At the r2SCAN+U+rVV10 level, CsFe$_2$NaO$_8$Si$_2$ (P2$_1$) shows a computed bandgap energy of 3.16 eV. At the r2SCAN+rVV10 level, Cu3TiTe3I (R3m) (temperature: 300) shows a lattice thermal conductivity along the c axis at 300 K (BTE, r2SCAN) of 3.72 W m-1 K-1. At the perturbation theory (r2SCAN) level, SnGeSe2 (R3m) (temperature: 900, bands: hse06, carriers: electrons, doping: 19) shows an optical dielectric constant (AMSET input) of 12.8. According to HSE, Li2LuYFe2H12 (P-4m2) has a computed bandgap energy of 3.99 eV. According to AMSET (on HSE06's bands), Al$_3$BiIn$_2$Sb$_4$ (R3m) (wavelength: 980, thickness: 1000, diameter: 20, bias: 1, gap: HSE06, bands: hse06) has an electron drift mobility in the photodiode of 3060.4 cm²/Vs and a μ$_p$ in the photodiode of 1149.9 cm²/Vs. At the r²SCAN level, BaSrZn2O4 (Amm2) shows an E$_f$ of -2.28 eV/atom. According to HSE, B$_4$MgMn (Pbam) (remark: the magnetic order is undecided) has a largest atomic magnetic moment of 1.99 Bohr magnetons and a J$_s$ of 0.00 T. At the r²SCAN level, C$_2$Cs$_2$Pd (P$\bar{3}$m1) (temperature: 300) shows an isotopically pure average lattice thermal conductivity at 300 K (r2SCAN, BTE) of 4.57 W m-1 K-1, a fractional four-phonon contribution to the inverse lifetime of heat-carrying phonons at 300 K from Boltzmann transport theory at the r2SCAN level of 16.3 % and a Λ at κ$_{cum}$/κ$_L$ = 0.5 (r2SCAN phonon BTE, 300 K) of 13.8 nm.